CoTa2 (I4/mcm), after r2SCAN structural relaxation | LAK | resistivity–mean free path product for transport along a, constant-λ approximation: 11.9 ×10⁻¹⁶ Ω m² | product of bulk resistivity and electron mean free path for current along c, with constant mean free path: 12.6 ×10⁻¹⁶ Ω m² | resistivity-mean free path product ρλ in the constant-λ approximation (from the orientationally averaged conductivity): 12.1 ×10⁻¹⁶ Ω m²
In2Hg2Sr (I4/mmm), after r2SCAN structural relaxation | r2SCAN + spin-orbit coupling | resistivity–mean free path product for transport along a, constant-λ approximation: 13.8 ×10⁻¹⁶ Ω m² | product of bulk resistivity and electron mean free path for current along c, with constant mean free path: 24.6 ×10⁻¹⁶ Ω m² | resistivity-mean free path product ρλ in the constant-λ approximation (from the orientationally averaged conductivity): 16.2 ×10⁻¹⁶ Ω m²
KHg2-type Al2Sr, DFT-r2SCAN optimised structure, a0 < c0 < b0 | PBEsol | resistivity–mean free path product for transport along a, constant-λ approximation: 29.3 ×10⁻¹⁶ Ω m² | product of bulk resistivity and electron mean free path for current along b, with constant mean free path: 54.4 ×10⁻¹⁶ Ω m² | product of bulk resistivity and electron mean free path for current along c, with constant mean free path: 41.1 ×10⁻¹⁶ Ω m² | resistivity-mean free path product ρλ in the constant-λ approximation (from the orientationally averaged conductivity): 39.1 ×10⁻¹⁶ Ω m²
Pd2BaSb2 (I4/mmm), after r2SCAN structural relaxation | PBEsol (remark: without dispersion, so weakly bound layers or chains may lie too far apart) | resistivity–mean free path product for transport along a, constant-λ approximation: 18.3 ×10⁻¹⁶ Ω m² | product of bulk resistivity and electron mean free path for current along c, with constant mean free path: 13.1 ×10⁻¹⁶ Ω m² | resistivity-mean free path product ρλ in the constant-λ approximation (from the orientationally averaged conductivity): 16.2 ×10⁻¹⁶ Ω m²
Rh2SrAs2 (I4/mmm), after r2SCAN structural relaxation | r2SCAN + spin-orbit coupling | resistivity–mean free path product for transport along a, constant-λ approximation: 14.2 ×10⁻¹⁶ Ω m² | product of bulk resistivity and electron mean free path for current along c, with constant mean free path: 16.8 ×10⁻¹⁶ Ω m² | resistivity-mean free path product ρλ in the constant-λ approximation (from the orientationally averaged conductivity): 15.0 ×10⁻¹⁶ Ω m²
IrBaP (P213), after r2SCAN structural relaxation | r²SCAN | ρ₀λ product (constant mean free path approximation): 38.0 ×10⁻¹⁶ Ω m²
B2 PdBe (Pm-3m), r2SCAN structure | r2SCAN + spin-orbit coupling (remark: the lattice has imaginary phonons at 295 K in one or more functionals) | ρ₀λ product (constant mean free path approximation): 8.03 ×10⁻¹⁶ Ω m²
V3Ta2Si (P63/mmc), after r2SCAN structural relaxation | r2SCAN + spin-orbit coupling | resistivity–mean free path product for transport along a, constant-λ approximation: 15.8 ×10⁻¹⁶ Ω m² | product of bulk resistivity and electron mean free path for current along c, with constant mean free path: 9.66 ×10⁻¹⁶ Ω m² | resistivity-mean free path product ρλ in the constant-λ approximation (from the orientationally averaged conductivity): 13.0 ×10⁻¹⁶ Ω m²
tetragonal SnP | HSE06 (remark: not checked against measurements) | resistivity–mean free path product for transport along a, constant-λ approximation: 8.95 ×10⁻¹⁶ Ω m² | product of bulk resistivity and electron mean free path for current along c, with constant mean free path: 72.7 ×10⁻¹⁶ Ω m² | direction-averaged ρ₀λ product (constant mean free path approximation): 12.6 ×10⁻¹⁶ Ω m²
L12 AuCu3 (Pm-3m), after r2SCAN structural relaxation | r2SCAN + spin-orbit coupling | ρ₀λ product (constant mean free path approximation): 9.75 ×10⁻¹⁶ Ω m²
Mo3S4 (R-3), r2SCAN structure | PBEsol | resistivity–mean free path product for transport along a, constant-λ approximation: 34.8 ×10⁻¹⁶ Ω m² | product of bulk resistivity and electron mean free path for current along c, with constant mean free path: 31.5 ×10⁻¹⁶ Ω m² | resistivity-mean free path product ρλ in the constant-λ approximation (from the orientationally averaged conductivity): 33.6 ×10⁻¹⁶ Ω m²
NiWP (P-62m), after r2SCAN structural relaxation | r²SCAN | resistivity–mean free path product for transport along a, constant-λ approximation: 15.4 ×10⁻¹⁶ Ω m² | product of bulk resistivity and electron mean free path for current along c, with constant mean free path: 16.1 ×10⁻¹⁶ Ω m² | resistivity-mean free path product ρλ in the constant-λ approximation (from the orientationally averaged conductivity): 15.6 ×10⁻¹⁶ Ω m²